Crystal	Case	Method	Remark	Result
bare Cu(100)	ordered monolayer of the carboxylic acid C5H10O2 (R-COOH → RCOO* + ½ H2, R = butyl), 3.94 molecules per nm², 1 per cell	rev-vdW-DF2	-	number of gauche dihedrals in the tail chains 0 per cell; mean number of adsorbate–substrate bonds 3 per molecule; average adsorbate–substrate bond length d(O–Cu) 2.07 Å
Rh(111) (clean surface)	ordered monolayer of the phosphonic acid C12H27O3P (R-PO(OH)2 → RPO3H* + ½ H2, R = dodecyl), areal density 4.02 nm⁻², 1-molecule supercell	rev-vdW-DF2	-	number of gauche dihedrals in the tail chains 0 per cell; mean number of adsorbate–substrate bonds 2 per molecule; average adsorbate–substrate bond length d(O–Rh) 2.13 Å
bare monoclinic HfO2(001)	ordered monolayer of the phosphonic acid C11H25O4P (R-PO(OH)2 → RPO3H* + H*, R = 11-hydroxyundecyl, H* on a surface anion), 3.79 molecules per nm², 1 per cell	rev-vdW-DF2	includes a rearrangement of the surface	number of gauche dihedrals in the tail chains 0 per cell; mean number of adsorbate–substrate bonds 3 per molecule; average adsorbate–substrate bond length d(O–Hf) 2.28 Å
Ru(0001) (clean surface)	ordered monolayer of the phosphonic acid C12H24F3O3P (R-PO(OH)2 → RPO3H* + ½ H2, R = 12,12,12-trifluorododecyl), areal density 3.17 nm⁻², 1-molecule supercell	rev-vdW-DF2	-	number of gauche dihedrals in the tail chains 0 per cell; mean number of adsorbate–substrate bonds 3 per molecule; average adsorbate–substrate bond length d(O–Ru) 2.29 Å
Co(0001) (clean surface)	ordered monolayer of the carboxylic acid C12H24O2 (R-COOH → RCOO* + ½ H2, R = undecyl), areal density 5.44 nm⁻², 2-molecule supercell	rev-vdW-DF2	-	number of gauche dihedrals in the tail chains 0 per cell; mean number of adsorbate–substrate bonds 2 per molecule; average adsorbate–substrate bond length d(O–Co) 1.98 Å
surface-hydroxylated alpha-Al2O3(0001) with bridged OH groups at an areal density of 15.3 nm⁻²	ordered monolayer of the aminosilane C14H16F17NSi (O-H* + R-SiMe2(NMe2) → O-SiMe2R* + HNMe2, R = 1H,1H,2H,2H-perfluorodecyl), areal density 3.41 nm⁻², 2-molecule supercell	rev-vdW-DF2	-	number of gauche dihedrals in the tail chains 0 per cell; mean number of adsorbate–substrate bonds 1 per molecule; average adsorbate–substrate bond length d(Si–O) 1.68 Å
W(110) (clean surface)	ordered monolayer of the carboxylic acid C12H24O2 (R-COOH → RCOO* + ½ H2, R = undecyl), areal density 4.04 nm⁻², 2-molecule supercell	rev-vdW-DF2	-	number of gauche dihedrals in the tail chains 0 per cell; mean number of adsorbate–substrate bonds 2 per molecule; average adsorbate–substrate bond length d(O–W) 2.10 Å
Mo(110) (clean surface)	ordered monolayer of the phosphonic acid C8H19O3P (R-PO(OH)2 → RPO3* + H2, R = octyl), areal density 4.09 nm⁻², 2-molecule supercell	rev-vdW-DF2	-	number of gauche dihedrals in the tail chains 0 per cell; mean number of adsorbate–substrate bonds 3.5 per molecule; average adsorbate–substrate bond length d(O–Mo) 2.13 Å
unfunctionalized TiN(100)	ordered monolayer of the amine C18H39N (R-NH2 → RNH2*, R = octadecyl), areal density 4.48 nm⁻², 2-molecule supercell	rev-vdW-DF2	-	number of gauche dihedrals in the tail chains 0 per cell; mean number of adsorbate–substrate bonds 1 per molecule; average adsorbate–substrate bond length d(N–Ti) 2.35 Å
bare monoclinic WO3(001)	ordered monolayer of the thiol C10H5F17S (R-SH → RS* + H*, R = 1H,1H,2H,2H-perfluorodecyl, H* on a surface anion), 1.84 molecules per nm², 1 per cell	rev-vdW-DF2	protons moved, so the layer isn't quite the equation's product	number of gauche dihedrals in the tail chains 0 per cell; mean number of adsorbate–substrate bonds 1 per molecule; S(molecule)–W(surface) bond length 2.80 Å
Au(111) (clean surface)	ordered monolayer of the thiol C4H10S (R-SH → RS* + ½ H2, R = butyl), areal density 4.58 nm⁻², 1-molecule supercell	rev-vdW-DF2	without the metal adatoms that real thiolates bind; without the herringbone reconstruction	number of gauche dihedrals in the tail chains 0 per cell; mean number of adsorbate–substrate bonds 2 per molecule; average adsorbate–substrate bond length d(S–Au) 2.48 Å
unfunctionalized Cu2O(111)	ordered monolayer of the phosphonic acid C11H23O3P (R-PO(OH)2 → RPO3H* + H*, R = undec-10-enyl, H* on a surface anion), areal density 4.84 nm⁻², 3-molecule supercell	rev-vdW-DF2	a non-stoichiometric surface may be more stable; not every molecule is bonded to the surface; protons moved, so the layer isn't quite the equation's product; includes a rearrangement of the surface	number of gauche dihedrals in the tail chains 0 per cell; mean number of adsorbate–substrate bonds 0.67 per molecule; average adsorbate–substrate bond length d(O–Cu) 1.89 Å